Calculated properties

hexagonal NbSi₂(0001)/high-temperature BaSiO₃(001) was studied in r²SCAN+rVV10, where its minimum interfacial distance equals 1.90 Å and its interface dipole Δ equals 2.95 eV.
fluorite-type PtIn₂(111)/monoclinic Ba₂Bi₂O₅(101̄) was studied in r²SCAN+rVV10, where its minimum interfacial distance equals 2.27 Å and its interface dipole Δ equals 2.01 eV.
hexagonal Hf₃Al₃C₅(0001)/rhombohedral AlF₃(101̄1) was studied in r²SCAN+rVV10, where its minimum interfacial distance equals 1.76 Å and its interface dipole Δ equals -2.84 eV.
orthorhombic Ni₂Si(100)/tetragonal Cu₂HgSiTe₄(110) was studied in r²SCAN+rVV10, where its minimum interfacial distance equals 2.32 Å and its interface dipole Δ equals -0.486 eV.
Within r²SCAN+rVV10, Co2Si-type Ni₂Ge(001)/cubic BaO(100) is found to have a minimum interfacial distance of 1.89 Å and an interface dipole Δ of 3.10 eV.
hexagonal TaS₂(0001)/high-temperature BaGeO₃(001) was studied in r²SCAN+rVV10, where its minimum interfacial distance equals 2.81 Å and its interface dipole Δ equals 0.724 eV.
Within r²SCAN+rVV10, P6/mmm NbB2(0001) on P-3m1 La2O2Se(0001) is found to have a minimum interfacial distance of 2.15 Å and an interface dipole Δ of 2.42 eV.
L12 NbRh₃(100)/tetragonal Ba₃In₂O₆(001) was studied in r²SCAN+rVV10, where its minimum interfacial distance equals 1.83 Å and its interface dipole Δ equals 1.74 eV.